DFT results

HISS predicts that TiW2Pt [Ama2] has a N(E) within ~0.2 eV of EF of 0.600 states/eV per atom.
HSE06+BSE predicts that Ba2SrH3O3Br3 [R3] (+2% uniaxial strain along [11-20]) has a BSE refractive index at 589 nm of 1.917.
PBEsol+SOC gives HfNbSi2C4 [P3m1] (-2.25% biaxial strain in the (0001) plane) a N(E) within ~0.2 eV of EF of 0.384 states/eV per atom.
PBEsol predicts that ordered W0.5Mo1.5Nb [Amm2] has a N(E) within ~0.2 eV of EF of 0.509 states/eV per atom, a G_Hill of 109.4 GPa, an aggregate Young's modulus Y (VRH) of 287.0 GPa, a Drude ħω_p (rms average over x, y and z) of 7.781 eV, a direction-averaged ρλ of 7.190 10⁻¹⁶ Ω m² and a ν (Hill average) of 0.312.
SCAN predicts that CaPdRuSi2 [F222] has a V/N of 16.6 Å^3/atom.
TASK gives NaBaAgSnTeS3 [P1] a me* of 0.96 m0.
HSE06+D3 predicts that HfPtSSe3 [P3m1] (+1.5% biaxial strain in the (0001) plane) has a lowest optical phonon frequency at Γ (imaginary shown as negative) of 19.77 cm-1.
HSE06 predicts that CsKNa2Te2 [P4mm] has a V/N of 38.2 Å^3/atom.